PBEsol gives a neutral copper interstitial defect in cubic K₃Bi (32-atom supercell) (remark: doubtful: the moment doesn't fit the electron count, so bands are partly filled on this k-mesh) a net spin magnetic moment per cell of 0.503 μB and a maximum site-projected spin moment of 0.037 μB.

LDA predicts that a phosphorus dopant on a nitrogen site (next to 1 S and 1 V) in VS₂N₃Cl₂ [P1̄] (16.7% P doping) has a net spin magnetic moment per cell of 1.986 μB.

r2SCAN predicts that a bromine dopant on a tellurium site (next to 1 Bi and 5 Sb) in a sheet of BiSb₃Se₄Te₂ (1/4 substitution) (remark: doubtful) has a net spin magnetic moment per cell of 0.333 μB and a maximum site-projected spin moment of 0.031 μB.

r2SCAN gives In substituting for Cd (site 4 of 4) in Cd2ZnS2Te [P3m1] (6.25% In) (remark: doubtful: the moment doesn't fit the electron count, so bands are partly filled on this k-mesh) a net spin magnetic moment per cell of 0.778 μB and a maximum site-projected spin moment of 0.154 μB.

BEEF-vdW gives the neutral chlorine vacancy (15-fold site) in Ba₇F₁₂Cl₂ [P6̄] (42-atom supercell) a net spin magnetic moment per cell of 1 μB and a maximum site-projected spin moment of 0.014 μB.

TM predicts that the neutral lanthanum vacancy in La₃MoO₆ [R3̄] (40-atom supercell) (remark: not the ground state) has a net spin magnetic moment per cell of 8.996 μB and a maximum site-projected spin moment of 2.182 μB.

SCAN+rVV10 gives a gallium dopant on a mercury site (site 3 of 3) in Cd₃Hg₃S₅Te [P3m1] (1/9 substitution) (remark: doubtful) a net spin magnetic moment per cell of 0.333 μB and a maximum site-projected spin moment of 0.033 μB.

r2SCAN+rVV10 gives a sodium dopant on a tantalum site in wolframite-type GaTaO₄ (1/8 substitution) a net spin magnetic moment per cell of 4 μB and a maximum site-projected spin moment of 0.760 μB.

r2SCAN+rVV10 predicts that a neutral hydrogen interstitial defect in HgMnO₃ [R3̄] (30-atom supercell) has a net spin magnetic moment per cell of 1 μB and a maximum site-projected spin moment of 3.318 μB.

PBEsol predicts that a tungsten dopant on a chromium site in Ti₂CrPt₉ [P4/mmm] (1/4 substitution) (remark: doubtful) has a net spin magnetic moment per cell of 11.16 μB.

r2SCAN+rVV10 gives an antimony dopant on a manganese site in Na₂PbMnCl₆ [R3] (1/4 substitution) a net spin magnetic moment per cell of 16 μB and a maximum site-projected spin moment of 4.562 μB.

LDA gives a lead dopant on a niobium site in BaNb₂O₆ [Pbam] (25% Pb doping) (remark: doubtful: the moment doesn't fit the electron count, so bands are partly filled on this k-mesh) a net spin magnetic moment per cell of 0.594 μB and a maximum site-projected spin moment of 0.169 μB.

PBEsol gives a gallium dopant on a carbon site in MnHgC₄N₄Se₄ [I4̄] (1/8 substitution) a net spin magnetic moment per cell of 7 μB and a maximum site-projected spin moment of 3.856 μB.

r2SCAN+D3(BJ) gives a neutral hydrogen interstitial defect in CaPdSeO₆ [P312] (27-atom supercell) a net spin magnetic moment per cell of 1 μB and a maximum site-projected spin moment of 0.588 μB.

r2SCAN+D3(BJ) predicts that a neutral native nitrogen interstitial in YWN₃ [Pmc2₁] (30-atom supercell) has a net spin magnetic moment per cell of 1 μB and a maximum site-projected spin moment of 0.253 μB.

LDA predicts that a neutral rhodium-on-cadmium antisite in spinel CdRh₂O₄ (28-atom supercell) has a net spin magnetic moment per cell of 2.983 μB and a maximum site-projected spin moment of 1.633 μB.

PBEsol gives a neutral fluorine interstitial defect in BaUO₄ [Pbcm] (24-atom supercell) a net spin magnetic moment per cell of 1 μB and a maximum site-projected spin moment of 0.539 μB.

PBEsol gives a neutral Ra vacancy in RaThN2 [P63/mmc] (32-atom cell) (remark: doubtful: the moment doesn't fit the electron count, so bands are partly filled on this k-mesh) a net spin magnetic moment per cell of 1.252 μB and a maximum site-projected spin moment of 0.095 μB.

r2SCAN predicts that a neutral Cu-on-Al antisite in CuInAl4O8 [F-43m] (56-atom cell) has a net spin magnetic moment per cell of 2 μB and a maximum site-projected spin moment of 0.540 μB.

PBEsol gives a sulfur dopant on a nitrogen site in ThCdNAs [R3̄m] (1/8 substitution) a net spin magnetic moment per cell of 0.926 μB and a maximum site-projected spin moment of 0.051 μB.

MS0 gives a fluorine dopant on an oxygen site (next to 2 V) in K₂CoV₂O₇ [P4̄2₁m] (1/14 substitution) a net spin magnetic moment per cell of 5 μB and a maximum site-projected spin moment of 2.618 μB.

PBEsol predicts that a lead dopant on a germanium site in Li₂VGeO₅ [P4/nmm] (1/4 substitution) has a net spin magnetic moment per cell of 2 μB and a maximum site-projected spin moment of 0.379 μB.

r2SCAN predicts that a strontium dopant on a potassium site in K₂LiGaF₆ [Fm3̄m] (1/6 substitution) has a net spin magnetic moment per cell of 1 μB and a maximum site-projected spin moment of 0.323 μB.

PBEsol predicts that the neutral nitrogen vacancy (next to 1 Cr, 4 Nb and 1 Ti) in Cr₂Ti₂NbN₅ [I4mm] (50-atom supercell) (remark: not the ground state; doubtful) has a net spin magnetic moment per cell of 21.76 μB.

PBEsol gives a phosphorus dopant on a sulfur site (site 1 of 7) in Mg₂Zn₆S₇Se [Pm] (1/14 substitution) (remark: doubtful) a net spin magnetic moment per cell of 0.333 μB and a maximum site-projected spin moment of 0.119 μB.

PBEsol gives an arsenic dopant on a phosphorus site in dittmarite-type KH₂CoPO₅ (1/4 substitution) a net spin magnetic moment per cell of 12 μB and a maximum site-projected spin moment of 2.540 μB.

AM05 gives Cr substituting for Mn in KMnF3 [I4/mcm] (1 in 8) a net spin magnetic moment per cell of 1 μB and a maximum site-projected spin moment of 4.519 μB.

r2SCAN+rVV10 predicts that a cobalt dopant on a mercury site in hexagonal HgO (16.7% Co doping) has a net spin magnetic moment per cell of 3 μB and a maximum site-projected spin moment of 2.550 μB.

optPBE-vdW predicts that a neutral hydrogen interstitial defect in Cs₂MnF₂Cl₄ [I4/mmm] (36-atom supercell) has a net spin magnetic moment per cell of 13 μB and a maximum site-projected spin moment of 2.887 μB.

BEEF-vdW gives Se substituting for Br (site 1 of 4) in CsTlBr4 [P212121] (3.12% Se) a net spin magnetic moment per cell of 1.001 μB and a maximum site-projected spin moment of 0.482 μB.

PBEsol predicts that a nitrogen dopant on a sulfur site (next to 6 Sr) in Sr₃CaS₄ [P4/mmm] (1/16 substitution) has a net spin magnetic moment per cell of 1 μB and a maximum site-projected spin moment of 0.821 μB.

LDA gives the neutral nitrogen vacancy (5-fold site) in Ba₂VN₃ [Cmcm] (36-atom supercell) (remark: doubtful) a net spin magnetic moment per cell of 0.200 μB and a maximum site-projected spin moment of 0.034 μB.